Within rev-vdW-DF2, the (110) surface of BaGaTaO5 (space group C2/c) (10.7 Å film) (remark: doubtful: it includes the strain energy of another functional's geometry) is found to have a surface energy of 0.79 J/m2.